Computed values

compound	space group	case	theory	remark	result
neutral He atom interacting with a neutral Os atom in vacuum	-	most stable electronic state found within the spin-unrestricted approach	scalar-relativistic LDA	unlike r2SCAN's	net unpaired electron count at an internuclear distance of 0.8 Å 2; net unpaired electron count at an internuclear distance of 0.9 Å 2; net unpaired electron count at an internuclear distance of 1 Å 2; net unpaired electron count at an internuclear distance of 1.1 Å 2; net unpaired electron count at an internuclear distance of 1.2 Å 2
amorphous InGaZnO4 of low density (5.53 g/cm³)	-	O atom (bonded to 4 In at 2.05 to 2.25 Å), defect-free, quenched sample 5	r2SCAN with semicore states	such values missed their lab check; a learned potential made the glass	¹⁷O QCC (C_Q) -1.53 MHz
EtOH adsorbed on bare CoSi2(111), ending in a Si-Co-Si trilayer	-	adsorbed as the whole molecule, 0.91 per square nanometre	r2SCAN+rVV10	-	adsorbate charge state from Bader charge analysis (net charge, electron gain negative) -0.06 e; adsorbate-induced work function change -1.24 eV
first transition state in the aqueous cleavage of the B-O bond of B(OH)2-OSi(OH)3 (a cluster model of borosilicate glass) by H3PO4 with H3O⁺	-	3 further explicit waters, etchant at 1 mol/L, its parts already together, associative path; at this point: B-O forms	ωB97M-V/SMD//B3LYP-D4	-	bond order (Wiberg) of the B–O linkage to the departing fragment 0.84; IAO charge on the central B atom 0.90 e; IAO atomic charge on the departing O atom -0.89 e; B-O Wiberg bond order (forming bond) 0.40
a-C:H network whose H atomic fraction is 36% (represented by C₉₆H₅₄)	-	one Xe atom	transition-state theory on r2SCAN on r2SCAN+rVV10 geometries	not checked against measurements; the glass is a bond-switching model; uncertain by an order of magnitude or more; a real film may be far more permeable; in some cells the gas is partly an ion, which semilocal DFT favours	log10 of the permeation coefficient in mol/(m·s·Pa) (low-pressure limit, 25 °C, median of 5 cells) -93.7; log10 of the permeation coefficient in mol/(m·s·Pa) (low-pressure limit, 200 °C, median of 5 cells) -64.4; log10 of the permeation coefficient in mol/(m·s·Pa) (low-pressure limit, 400 °C, median of 5 cells) -49.5
bare monoclinic-phase ZrO₂ (-111) substrate	-	O atom (bonded to C, and to Zr of the surface; O-C 1.17 Å, O-surface Zr 2.44 Å; one of 2 alike) of intact adsorbed Mo(CO)6, adsorbate coverage of 0.75 per nm²	HSE06 ΔSCF on r2SCAN+rVV10 geometries	not checked against measurements	core-level O 1s binding-energy shift (relative to O bonded to C in gaseous hexacarbonylmolybdenum) -1.84 eV
polar orthorhombic (Pca21) Hf0.75Zr0.25O2 with uncompensated vacancies on 4.69% of the O sites	-	stress-free, one quasi-random Hf24Zr8O61 cell, single domain, axis 1 the long one and 3 along the polarization as counted from fluorite	GGA-PBEsol	not checked against measurements	elastic stiffness C11 370 GPa; elastic stiffness C22 372 GPa; elastic stiffness C33 347 GPa; elastic stiffness C23 124 GPa; elastic stiffness C13 116 GPa; elastic stiffness C12 151 GPa
bare TiN(100) surface	-	N atom (bonded to 3 C, and to Ti of the surface) of intact adsorbed NEt3, adsorbate coverage of 0.86 per nm²	r2SCAN+rVV10	-	d(N–C) 1.48 Å; N(adsorbate)-Ti(surface) bond distance 2.61 Å; Δz above the uppermost heavy atom of the adsorbate-free surface 2.6 Å
SiH₃Cl* → SiH₂Cl* + H* on O-precovered, Si-terminated tetragonal MoSi₂(112) (12.1 O/nm²)	-	supercell area of 1.24 nm²	RPBE//rev-vdW-DF2	the layer has a lower arrangement that the search missed; the surface itself rearranges; may include a further rebuilding of the surface; it binds differently on the clean surface	difference in gas-referenced transition-state energy between the covered and clean surfaces (covered − clean) 1.02 eV
4H-SiC	P6₃mc, No. 186	point defect Moᵢ, 4H, neutral charge state	HSE	from a small supercell, whose images affect the defect strongly	molybdenum–silicon separation for the 4th to 6th closest neighbouring silicon atoms 2.48 Å; Mo–Si stretching force constant for the 4th to 6th nearest Si atoms 3.7 eV/Å²
O interstitial in amorphous Ga₂O₃	-	charge 0, as a peroxide ion, with O bonded to Ga at 1.93 Å, Ga at 2.05 Å, and O bonded to Ga at 1.85 Å, Ga at 2.02 Å	r²SCAN	a learned potential made the glass	interatomic distance in the O–O bond 1.457 Å; maximum harmonic wavenumber ν̃_max of the defect atoms, host held fixed 924 cm⁻¹; ⟨q_Bader⟩ of those O atoms -0.72 e
gas-phase reaction vtms → SiH(CH3)3 + C2H2	-	vtms: vinyltrimethylsilane, SiC5H12	r2SCAN+rVV10//PBE0-D3(BJ)	the same calculation in ωB97M-V missed its lab check on main-group barriers	enthalpy barrier at 298 K for one step 355.4 kJ mol⁻¹
dissociative attachment process e + P(O)H₂ → H⁻ + P(O)H in the gas phase	-	-	r2SCAN-D4//ωB97X-D3(BJ)	not checked against measurements	0 K thermochemical threshold energy 1.65 eV
argutite (GeO₂)	-	Hᵢ–N(O), most favourable atomic arrangement for each defect charge	HSE	the supercell may bias an open shell's anisotropy; not checked against measurements	E_f(strained) − E_f(unstrained) for q = +1 at EF = E_VBM, hydrostatic ΔV/V0 = -1.5% 117 meV; E_f(strained) − E_f(unstrained) for q = +1 at EF = E_VBM, hydrostatic ΔV/V0 = +1.5% -115 meV; change in defect formation energy at -2% biaxial strain in the (001) plane for charge state +1, with the Fermi level at the VBM 195 meV; change in defect formation energy at +2% biaxial strain in the (001) plane for charge state +1, with the Fermi level at the VBM -193 meV; strain-induced shift in formation energy for the lowest-energy defect orientation, uniaxial stress along [100], -1% strain, q = +1, EF = E_VBM -21 meV; strain-induced shift in formation energy for the lowest-energy defect orientation, uniaxial stress along [100], +1% strain, q = +1, EF = E_VBM -72 meV
gaseous Y(EtCp)3	-	name: tris(ethylcyclopentadienyl)yttrium	r2SCAN-D4//ωB97X-D3(BJ)	not checked against measurements	ionisation energy (vertical) 6.51 eV; IE_ad 6.44 eV
gaseous NiH2	-	name: nickel dihydride	B2GP-PLYP-D3(BJ)//ωB97X-D3(BJ)	not checked against measurements; a ground state's spin is unsure; an electronic state is unsure	vertical electron affinity 1.72 eV